At the r2SCAN+rVV10 level, the reaction Si-H* + GaMe3 → Si-Me* + GaHMe2 (ligand's swap with surface hydrogen) on H/Si(100)-(2×1) with one H at each end of every dimer (cell area 1.18 nm²) (remark: its k-points omit Γ, so the gap may be too wide) shows a highest occupied level of the slab (before the step, relative to vacuum) of -5.25 eV, a lowest unoccupied level of the slab (before the step, relative to vacuum) of -3.56 eV and a highest occupied level of the slab (after the step, with any gaseous product gone, relative to vacuum) of -5.08 eV.
At the r2SCAN+rVV10 level, the reaction O-WF5* + Me2NNH2 → O-WF4(NHNMe2)* + HF (co-reactant's ligand exchange; following O-H* + WF6 → O-WF5* + HF; the grafted W is bonded to one O of the surface) on OH-terminated α-cristobalite SiO₂(101) with 4.9 OH nm⁻² as single silanols (cell area 1.63 nm²) shows a highest occupied level of the slab (after the step, with any gaseous product gone, relative to vacuum) of -7.21 eV, a lowest unoccupied level of the slab (after the step, with any gaseous product gone, relative to vacuum) of -4.06 eV and a change in the cell's outward dipole (after the step, with any gaseous product gone, from the surface before the step) of 0.70 e Å.
At the r2SCAN+rVV10 level, the etch step (*N)SiF3 + HF(g) + NH3(g) → *NH + NH3(g) + SiF4(g) (HF breaking the last Si-N back bond, with NH3 as the proton's relay; once the site has reacted with 2 HF; the site also has a dative bond to *NH2) on NH₂/NH-terminated β-Si₃N₄(101̄0) (4.5 NH₂/nm², 4.5 NH/nm²) (cell area 1.32 nm²) shows a highest occupied level of the slab (before the step, relative to vacuum) of -4.98 eV, a lowest unoccupied level of the slab (before the step, relative to vacuum) of -0.89 eV, a highest occupied level of the slab (after the step, with any gaseous product gone, relative to vacuum) of -4.80 eV and a lowest unoccupied level of the slab (after the step, with any gaseous product gone, relative to vacuum) of -0.75 eV.
According to r2SCAN+rVV10, the etch step (*Ge)2(*SiF)GeF → (*Ge)2GeF2 + *Si (F moving from its neighbour; once the site has reacted with 1 F2) on bare Si0.5Ge0.5(100), with buckled dimers (p(2×2)) (1.22 nm² cell) (remark: its k-points omit Γ, so the gap may be too wide; one random arrangement of the alloy) has a highest occupied level of the slab (before the step, relative to vacuum) of -5.73 eV and a lowest unoccupied level of the slab (before the step, relative to vacuum) of -5.07 eV.
At the r2SCAN+rVV10 level, the etch step *Al + *OH + HBr(g) → *Al-Br + H2O(g) (HBr turning OH into H2O; once the site has reacted with 1 HBr) on bare surface of noncrystalline Al₂O₃ (at a site with one Al that starts bonded to O at 1.78, O at 1.78, O at 1.86, O at 1.89 and O at 1.90 Å, 1.11 nm² cell) (remark: one patch of a glass that a learned potential made) shows a highest occupied level of the slab (before the step, relative to vacuum) of -7.17 eV, a lowest unoccupied level of the slab (before the step, relative to vacuum) of -3.13 eV and a change in the cell's outward dipole (at the transition state, from the surface before the step) of -0.26 e Å.
According to r2SCAN+rVV10, the etch step *PH2 + *PH → *P + PH3(g) (PH3 forming from PH2 and a neighbouring PH; once the site has reacted with 3 HCl) on bare (110)-oriented GaP substrate (cell area 1.25 nm²) (remark: its k-points omit Γ, so the gap may be too wide; the initial surface may have a lower form) has a highest occupied level of the slab (before the step, relative to vacuum) of -6.33 eV and a lowest unoccupied level of the slab (before the step, relative to vacuum) of -4.52 eV.
According to r2SCAN+rVV10, monolayer MoS2, after adsorbing 2.9 H per nm² (1.40 nm² cell) (remark: a rebuilt layer, which a real surface needn't reach) has a highest occupied level of the slab (relative to vacuum) of -5.26 eV and a lowest unoccupied level of the slab (relative to vacuum) of -4.32 eV.
At the r2SCAN+rVV10 level, a neutral Ga atom on Si's site in biaxially strained H-passivated Si(001)-2×1 (ε = −3.0%) (cell area 2.22 nm²) (remark: its k-points omit Γ, so the gap may be too wide) shows a highest occupied level of the slab (with Ga in the top atomic layer, relative to vacuum) of -5.01 eV, a lowest unoccupied level of the slab (with Ga in the top atomic layer, relative to vacuum) of -4.79 eV, a highest occupied level of the slab (with Ga in the second atomic layer, relative to vacuum) of -4.92 eV and a lowest unoccupied level of the slab (with Ga in the second atomic layer, relative to vacuum) of -4.81 eV.
At the r2SCAN+rVV10 level, the etch step (*NH)2(*O)Si(OH) + H2O(g) + H2O(g) → (*NH)2Si(OH)2 + *OH + H2O(g) (H2O breaking the Si-O back bond, with a second H2O as the proton's relay) on non-crystalline Si₂N₂O with functional groups at areal densities of 1.7 nm⁻² (NH₂), 3.4 nm⁻² (OH) and 3.4 nm⁻² (NH) (reacting Si: initial d(Si-O) = 1.62, 1.66 Å, d(Si-N) = 1.70, 1.73 Å, 1.66 Å bond broken, 1.18 nm² supercell) (remark: one patch of a glass that a learned potential made; one site of one small amorphous model; the surface is metastable, as it has a lower form) shows a highest occupied level of the slab (before the step, relative to vacuum) of -5.58 eV, a lowest unoccupied level of the slab (before the step, relative to vacuum) of -1.15 eV, a change in the cell's outward dipole (at the transition state, from the surface before the step) of 0.25 e Å and a Hirshfeld charge of the reacting Si atom (at the transition state) of 0.50 e.